With PBE, we obtain for Na$_{4}$IrO$_{4}$ [I4/m] (pressure: 10 GPa) a frequency of the lowest Γ-point optical mode (negative values denote imaginary frequencies) of 163.3 1/cm.